First-principles data

When half-Heusler BiRhZr is calculated with r²SCAN, the specific heat cv at 298 K is 0.177 J/g·K.
When K2Co(CO3)2·4H2O (No. 14) is calculated with r²SCAN+U+rVV10, the specific heat cv at 298 K is 0.908 J/g·K.
We ran r²SCAN+rVV10 on GaAl2Sb3 (Cc) and found that its specific heat cv at 298 K is 0.282 J/g·K.
We ran r²SCAN on Ca4LuO(BO3)3 (Cm) and found that its specific heat cv at 298 K is 0.583 J/g·K.
When CdZn3Se4 (P-43m) is calculated with r²SCAN, the specific heat cv at 298 K is 0.305 J/g·K.
When Ca2O4Ru (No. 61) is calculated with r²SCAN, the specific heat cv at 298 K is 0.565 J/g·K.
We ran r²SCAN+rVV10 on CaAl2Si2-type As2BaMg2 and found that its specific heat cv at 298 K is 0.349 J/g·K.
When Ba2In2O5 (Pmm2) is calculated with r²SCAN, the specific heat cv at 298 K is 0.332 J/g·K.